Simulation summary

rhombohedral Hg₂Cd₃STe₄ (R3m), (11-20) surface, 4.5 Å thick film; HSE06; calculated minimum direct band gap: 2.455 eV
orthorhombic BiAlPt₂Zr₂ (Fdd2), cobalt substituting for platinum, 1 of 8 replaced; HSE06; calculated HOMO-LUMO energy gap ΔE_HL: 0.000 eV